Task: estimate the DFT-r2SCAN result for Ti2Nb3C (C2).
Answer: calculated density 6.87 g cm⁻³, energy above the convex hull of competing phases 20 meV atom⁻¹ and atomisation energy per atom 6.40 eV atom⁻¹

Task: estimate the r2SCAN+rVV10 result for HfSnO4 (Pca2_1).
Answer: calculated density 8.35 g cm⁻³ and atomisation energy per atom 6.47 eV atom⁻¹

Task: estimate the DFT-r2SCAN result for ZrTa2O7 (P2_1/c).
Answer: calculated density 7.84 g cm⁻³, energy above the convex hull of competing phases 15 meV atom⁻¹ and atomisation energy per atom 7.42 eV atom⁻¹

Q: What does r2SCAN+rVV10 give for Y2Te2S (Cmcm)?
A: The calculated density is 5.45 g cm⁻³, the energy above the convex hull of competing phases is 16 meV atom⁻¹ and the atomisation energy per atom is 5.27 eV atom⁻¹.

Task: estimate the DFT-r2SCAN result for Al3C2 (P-3m1).
Answer: calculated density 2.92 g cm⁻³, energy above the convex hull of competing phases 36 meV atom⁻¹, atomisation energy per atom 5.37 eV atom⁻¹ and total density of states (TDOS) at EF 0.04 per eV per atom

Task: estimate the DFT-r2SCAN result for Nb3Mn3ZnSi2 (P-6).
Answer: calculated density 7.00 g cm⁻³, atomisation energy per atom 4.84 eV atom⁻¹ and total density of states (TDOS) at EF 0.35 per eV per atom

Task: estimate the DFT-r2SCAN result for YMn2Cu2As2Te2 (P-3m1).
Answer: calculated density 5.84 g cm⁻³, energy above the convex hull of competing phases 75 meV atom⁻¹, atomisation energy per atom 3.80 eV atom⁻¹ and total density of states (TDOS) at EF 0.20 per eV per atom

In experiments on MgNb2O6 (magnocolumbite, Pbcn), the density is 4.99 g/cm³.
Q: What does DFT-r2SCAN give for MgNb2O6 (P2_12_12_1) (nonmagnetic calculation)?
A: The calculated density is 5.08 g cm⁻³ and the atomisation energy per atom is 6.47 eV atom⁻¹.

Task: estimate the DFT-r2SCAN result for B3AsO6 (R3).
Answer: calculated density 2.88 g cm⁻³, energy above the convex hull of competing phases 10 meV atom⁻¹ and atomisation energy per atom 6.06 eV atom⁻¹

Task: estimate the DFT-r2SCAN result for Mo3Fe2 (P4/mbm) (nonmagnetic calculation).
Answer: calculated density 9.83 g cm⁻³, atomisation energy per atom 4.79 eV atom⁻¹ and total density of states (TDOS) at EF 0.748 per eV per atom

Experimentally, MgIn2S4 (spinel, Fd-3m) has a density of 4.132 g/cm³ (X-ray density).
Task: estimate the r2SCAN+rVV10 result for MgIn2S4 (P2/m).
Answer: calculated density 4.34 g cm⁻³ and atomisation energy per atom 3.75 eV atom⁻¹

Task: estimate the DFT-r2SCAN result for Zr3Nb2Ge3 (P63/mcm).
Answer: calculated density 7.56 g cm⁻³, energy above the convex hull of competing phases 19 meV atom⁻¹, atomisation energy per atom 6.00 eV atom⁻¹ and total density of states (TDOS) at EF 0.56 per eV per atom

Q: What does r2SCAN+U give for Co2InAlO6 (R3) (no spin)?
A: The calculated density is 5.66 g cm⁻³.

Q: What does r2SCAN+U give for BaMgVF6 (P-31m)?
A: The calculated density is 3.89 g cm⁻³ and the energy above the convex hull of competing phases is 25 meV atom⁻¹.

Q: What does DFT-r2SCAN give for Mg4VO5 (P-3m1)?
A: The calculated density is 4.02 g cm⁻³, the energy above the convex hull of competing phases is 58 meV atom⁻¹ and the atomisation energy per atom is 5.34 eV atom⁻¹.

Q: What does DFT-r2SCAN give for Rb2N2Cl (Pmmm)?
A: The calculated density is 2.69 g cm⁻³ and the atomisation energy per atom is 3.43 eV atom⁻¹.

Task: estimate the r2SCAN+U result for Mo4O11 (Pc).
Answer: calculated density 4.11 g cm⁻³ and energy above the convex hull of competing phases 27 meV atom⁻¹

Q: What does r2SCAN+rVV10 give for Cu2TaO4 (P21/c)?
A: The calculated density is 6.58 g cm⁻³, the energy above the convex hull of competing phases is 55 meV atom⁻¹ and the atomisation energy per atom is 5.85 eV atom⁻¹.

Task: estimate the DFT-r2SCAN result for SrHf2CoP4 (P-6m2).
Answer: calculated density 6.95 g cm⁻³, energy above the convex hull of competing phases 210 meV atom⁻¹, atomisation energy per atom 5.08 eV atom⁻¹ and total density of states (TDOS) at EF 0.19 per eV per atom

Task: estimate the DFT-r2SCAN result for ordered Ba0.6Ca0.4O (R-3m).
Answer: calculated density 5.26 g cm⁻³ and atomisation energy per atom 5.30 eV atom⁻¹

Task: estimate the r2SCAN+rVV10 result for Ge3SiTe5 (I4/mcm).
Answer: calculated density 6.24 g cm⁻³, energy above the convex hull of competing phases 229 meV atom⁻¹, atomisation energy per atom 3.12 eV atom⁻¹ and total density of states (TDOS) at EF 0.20 per eV per atom

Q: What does r2SCAN+rVV10 give for Bi2PtO6 (P2_12_12_1)?
A: The calculated density is 9.47 g cm⁻³, the energy above the convex hull of competing phases is 48 meV atom⁻¹, the atomisation energy per atom is 4.16 eV atom⁻¹ and the total density of states (TDOS) at EF is 0.03 per eV per atom.

Q: What does r2SCAN+rVV10 give for Gd2PdAuSe5 (P-1)?
A: The calculated density is 7.87 g cm⁻³, the energy above the convex hull of competing phases is 100 meV atom⁻¹, the atomisation energy per atom is 4.59 eV atom⁻¹ and the total density of states (TDOS) at EF is 0.33 per eV per atom.

Q: What does r2SCAN+rVV10 give for YAu3S3 (C2/c)?
A: The calculated density is 8.30 g cm⁻³, the energy above the convex hull of competing phases is 1 meV atom⁻¹ and the atomisation energy per atom is 4.48 eV atom⁻¹.